## electron-induced dipolar dissociation of gaseous GeH(OH)2 into GeH(OH)⁺ and OH⁻
B2GP-PLYP-D3(BJ)//ωB97X-D3(BJ) results
remark: not checked against measurements
0 K thermochemical limit for the reaction: 10.00 eV

## h-BN-like AlN with 25% Sc substitution on the cation sublattice, layers constrained to be planar, clamped to the wurtzite phase's (0001) plane at +3% biaxial strain, one quasi-random Al36Sc12N48 cell
r²SCAN+rVV10 results
cell volume normalised by the number of cation sites: 20.65 Å³
c/a ratio: 1.307
mean in-plane stress (tensile positive): -10.4 GPa

## P42/nmc tetragonal ZrO2 containing 6.25% titanium on the metal sites, clamped to the polar phase's (111) plane at +2% biaxial strain, in its own lowest orientation, one quasi-random Zr30Ti2O64 cell
HSE06 on r²SCAN+rVV10 geometries results
remark: not checked against measurements
calculated E_gap (counting any defect levels): 5.14 eV

## gaseous Hf(OMe)⁺, singlet, cation of: methoxohafnium
ωB97M-V//ωB97X-D3(BJ) results
triplet energy relative to the singlet (without ZPE): 0.63 eV